[HISS] diamond cubic Si in Fd-3m, Se on Si's site next to Se on Si's site, net spin 0 μB at charge +2 and 1 μB at charge +1 (remark: such values missed their lab check): energy released on relaxing charge state +2 from the equilibrium geometry of charge state +1 to its own = 0.02 eV, Huang–Rhys factor in charge state +2, starting from the geometry of charge state +1 = 0.95, effective mode energy in charge state +2, one-dimensional +2/+1 configuration coordinate = 25 meV, energy released on relaxing charge state +1 from the equilibrium geometry of charge state +2 to its own = 0.02 eV, Huang–Rhys factor in charge state +1, starting from the geometry of charge state +2 = 0.93, effective mode energy in charge state +1, one-dimensional +2/+1 configuration coordinate = 24 meV
[HSE] β-trisilicon tetranitride, tin incorporated on the silicon sublattice, overall spin moment 0 μB when the defect charge is 0, 1 μB when it is -1 (remark: one charge is never the lowest (negative U); such values missed their lab check): energy released on relaxing charge state 0 from the equilibrium geometry of charge state -1 to its own = 1.71 eV, Huang–Rhys factor in charge state 0, starting from the geometry of charge state -1 = 63, effective mode energy in charge state 0, one-dimensional 0/-1 configuration coordinate = 24 meV, energy released on relaxing charge state -1 from the equilibrium geometry of charge state 0 to its own = 0.98 eV, Huang–Rhys factor in charge state -1, starting from the geometry of charge state 0 = 32, effective mode energy in charge state -1, one-dimensional 0/-1 configuration coordinate = 25 meV